We ran r²SCAN+rVV10 on an F atom (in F5H5HfN3W; bonded to W; accepting an H bond from N; one of 3 alike) of the adsorbed product of the step Hf-N-H* + WF6 → Hf-N-WF5* + HF (earlier: HfCl4 binds at N-H and loses Cl as HCl, then NH3 replaces the grafted group's Cl with NH2, releasing HCl (three times)) on (0001) face of beta-Si₃N₄ bearing 6.0 NH₂ and 6.0 NH species per square nanometre (adsorbed at an areal density of 0.67/nm²) (remark: the product may have lower forms) and found that its bonded F–W distance is 1.89 Å, its r(H···A) as hydrogen-bond acceptor from N–H is 1.95 Å and its height h above the top non-H atom of the adsorbate-free slab is 3.7 Å.